First-principles data

Within DFT (PBEsol), ordered Ta0.75Nb0.25AsP [P1] is found to have a theoretical E_gap of 0.0 eV.
Ba3Ga2O6 [I4/mmm] was studied in GW (G0W0@HSE06), where its theoretical E_gap equals 2.7 eV.
Al2Cu3Ge [R-3m] was studied in DFT (LDA), where its theoretical E_gap equals 0.0 eV.
Within MVS, I4ORbTa [C2] is found to have a theoretical E_gap of 1.5 eV.
Within WC, InAlN2 [R-3m] (at 5 GPa) is found to have a theoretical E_gap of 2.1 eV. When Al0.5In0.5N (alloy, wurtzite, P63mc) is measured, the optical gap is 2.56 eV (film, sputtered on sapphire, degenerate n-type 10^20-10^21 cm-3, Burstein-Moss shifted).
Within WC, AgAuMgY [I4/mmm] is found to have a theoretical E_gap of 0.0 eV.
Within B3LYP, BGaN2 [P-4m2] is found to have a theoretical E_gap of 5.0 eV.
In3SbTe6Y2 [Cm] was studied in optB88-vdW, where its theoretical E_gap equals 0.3 eV.
Within GW (G0W0@HSE06), GeSi5 [I-4m2] is found to have a theoretical E_gap of 1.2 eV.
Within DD-r²SCANH, ordered InBr2I0.5Cl0.5 [Cm] is found to have a theoretical E_gap of 4.6 eV.
Within evGW0@r²SCAN, CsLaHgBr6 [P312] (at 1 GPa) is found to have a theoretical E_gap of 4.4 eV.
Within B3LYP, O8Si3Ti [Pmmm] is found to have a theoretical E_gap of 3.0 eV.
Within HISS, HfZr2S2Se2Te2 [Cm] (+2.4% biaxial strain in the (001) plane, other dimensions held) (remark: doubtful) is found to have a theoretical E_gap of 0.4 eV.
ZrNbB4 [Pmmm] (1 + 1 superlattice) was studied in WC, where its theoretical E_gap equals 0.0 eV.
Br2Li4NNa [R-3m] was studied in PBE0-1/3, where its theoretical E_gap equals 3.8 eV.
hexagonal Na3Sb [P63/mmc] (at 8 GPa) was studied in QSGW, where its theoretical E_gap equals 2.4 eV. In experiments on Na3Sb (α, P63/mmc) at ambient pressure, the band gap is 1.1 eV.
Within HSE06+D3(BJ), Hf3SSe2Te3 [P3m1] (ε_biax = -1.5% in the (0001) plane) is found to have a theoretical E_gap of 0.0 eV.
Within HSEsol, La3PSe2 [C2/m] is found to have a theoretical E_gap of 0.0 eV.
Mg2In [P-62m] (on the lattice of Mg2Ge) was studied in vdW-DF2, where its theoretical E_gap equals 0.0 eV. Experiment gives unstrained Mg2In (P-62m) a band gap of 0 eV (a metal, no gap).
Ta4W [R-3m] (uniaxial ε_[11-20] = -4.5%, ε⊥ = 0) was studied in AM05, where its theoretical E_gap equals 0.0 eV.
Within hybrid DFT (HSE06), BaGeSr [F-43m] is found to have a theoretical E_gap of 0.6 eV.
Within DFT (LDA), HfS6SnZr [R3] (using the HfTiSnS6 cell parameters) is found to have a theoretical E_gap of 0.4 eV.
Rh3Ru5 [Amm2] was studied in HSEsol, where its theoretical E_gap equals 0.0 eV.
Within WC, wurtzite beryllium monoxide [P63mc] (uniaxially strained by +2% along [11-20]) is found to have a theoretical E_gap of 7.3 eV. When unstrained BeO (wurtzite, P63mc) is measured, the band gap is 10.5 eV (approximate value).